## Mo3Al in Pm-3n, Li migration by the vacancy mechanism, on Mo's site, paired with a vacancy of Mo
DFT (r2SCAN) results
QTAIM charge of Li in the ground-state configuration: 0.84 e
magnetic moment of Li in the lowest-energy state: 0 μ_B
ΔV_rel (ground state): -3.2 Å3
shortest Li-Al distance in the lowest-energy state: 2.64 angstrom
shortest Li-Mo distance in the lowest-energy state: 2.72 angstrom

## wet-etch step in which aqueous H2PO4⁻ breaks the Si-N bond of the SiCN cluster model Si(CH3)(OH)2-NHSiH3, 3 extra explicit H2O, [etchant] = 1 M, associative pathway
ωB97M-V/SMD//B3LYP-D4 results
remark: this method missed its lab check; ωB97M-V's Si-N barriers are far below those from measured etch rates
gas-phase electronic contribution to the activation free energy at 25 °C: -23.5 kJ mol⁻¹
ΔΔG‡_solv (continuum model, 25 °C): 9.5 kJ mol⁻¹
ZPE correction to the activation free energy at 25 °C: 18.4 kJ mol⁻¹
thermal enthalpy contribution to the Gibbs free energy of activation at 25 °C: -4.4 kJ mol⁻¹
−TΔS‡ at 25 °C: 64.4 kJ mol⁻¹

## a-Ga-Zn-O (cation ratio Ga:Zn = 2:1), O atom (neighbours Ga at 1.90 Å (which has 4 O), Ga at 1.90 Å (4 O), Ga at 1.95 Å (4 O); 2.37 Å from the defect) at an O vacancy (charge +2; the missing O was bonded to 2 Ga and 2 Zn; nearest metals Ga at 2.2 Å, Zn at 2.4 Å, Ga at 2.4 Å, Zn at 2.7 Å and Zn at 2.8 Å), broadening width 1 eV, energies corrected to reproduce the experimental peak in ZnO
r²SCAN with half a core hole results
remark: such values missed their lab check; a learned potential made the glass
O K-edge XANES onset energy at σ = 0.25 Mb: 532.41 eV
centroid energy of the O K-edge absorption spectrum between 528 and 548 eV: 539.12 eV
photon energy of the 1st of 2 absorption maxima at the oxygen K edge: 534.6 eV
E_peak (O K-edge XAS, 2nd of 2 peaks): 540.5 eV

## CH* ⟶ C* + H* on Ni2Al3(10-11) with Al termination
harmonic transition-state theory on rev-vdW-DF2 results
remark: this method missed its lab check on barriers
log10(kf/s⁻¹) at 200 °C: -6.3
log10(kf/s⁻¹) at 300 °C: -2.9
log10(kf/s⁻¹) at 400 °C: -0.5
log10(k_rev/s⁻¹) at 300 °C, per site at unit coverages: 1.2

## Y- and Ta-codoped o-HfO2 (Pca2₁), Y at 6.25% and Ta at 6.25% of the cation sublattice, coherent with the (001) plane of the polar phase at 0% biaxial strain, in its own most stable orientation, one SQS supercell (Hf28Y2Ta2O64)
r²SCAN+rVV10 results
remark: not checked against measurements
calculated band gap (counting any defect levels): 4.24 eV

## gas-phase MoO2F2 + CH3CH(CH3)OH ⟶ MoO2(CH3CH(CH3)O)F + HF
ωB97X-D3(BJ) results
Mo-O distance (new bond, first product): 1.84 angstrom
MBO(Mo–O) for the new bond in the first product: 0.95
q_Mo (Hirshfeld, product 1): 1.02 e
length of the newly formed H–F bond in the second product: 0.93 angstrom
Mayer bond order (MBO) of the newly formed H–F bond in the second product: 0.97

## bare, unpassivated (100) TiN, B atom (in B2H5; bonded to 3 H and B, and to Ti of the surface) of the adsorbed product of the step B2H6 → H* + B2H5* (B2H6 dissociates at its B-H bond), coverage = 0.86/nm2
r²SCAN on r²SCAN+rVV10 geometries results
remark: the product may have lower forms
Q_Bader of B (ground state): 0.94 e
Q_Bader of B (final state, incl. core-hole charge): -0.38 e
gain in QTAIM electron population of the adsorbate due to the core hole (exaggerates the charge transfer): 0.84

## wurtzite GaN co-doped with Zn (8.33% of cation sites) and Hf (8.33% of cation sites), (0001) film, 0% biaxial strain, Ga40Zn4Hf4N48 SQS cell, homogeneous polarization switching via the h-BN-like structure
r²SCAN+rVV10 results
transition-state volume per cation: 22.47 Å3
c/a (TS): 1.555
calculated band gap (at the transition state): 1.93 eV

## V_As–F complex near the interface of Al2O3 with As-terminated In0.5Ga0.5As(001), d = 1.1 Å into In0.5Ga0.5As, interface 1: upper As-term. In0.5Ga0.5As(001)/Al2O3
HISS results
remark: one site in one model; a metastable level in HSE06; the same calculation in HSE06 missed its lab check
ε(+1/0) − E_VBM, In0.5Ga0.5As: 0.54 eV

## O monovacancy near the interface of ZnO(11-20) capped with amorphous Al2O3, d = 2.4 Å from interface 2 into ZnO, NN: 4 Zn
hybrid DFT (HSE06) results
remark: one site in one model; not converged with the cell's size; this method missed its lab check
ε(+2/0) − E_VBM, ZnO: 1.97 eV
CTL (+2/0) depth below the ZnO CBM: 0.55 eV
ε(+2/0) − E_VBM, a-Al2O3: 2.56 eV
trap depth below the conduction band of amorphous Al2O3, +2/0 transition: 2.88 eV

## α-quartz silicon dioxide, S_O-Hf_Si associate, charge +3, spin 1/2, about C1 symmetry, nucleus: O with 2 Si at 1.59 to 1.64 Å, 3.01 Å from the atom with the most spin
PBEsol on HSE06 geometries results
isotropic ¹⁷O hyperfine constant A_iso: -6.27 MHz
A_dip(¹⁷O) (A∥ = A_iso + 2A_dip): -2.37 MHz
¹⁷O quadrupolar coupling constant CQ: -5.57 MHz
integrated spin magnetization in the atom's Voronoi volume: 0.015 electrons

## α-aluminum oxide, Hf_Al-Ge_Al associate, charge -2, atom: Al with 3 O at 1.79 Å, 2.5 Å from the defect
r²SCAN ΔSCF results
remark: such values missed their lab check, which had only other elements
ΔEB(Al 2p) relative to the perfect crystal: -1.36 eV
Al 2p BE shift due to initial-state effects, relative to the perfect lattice: -0.88 eV
ΔEB(Al 2p) due to final-state effects (vs. the pristine host): -0.48 eV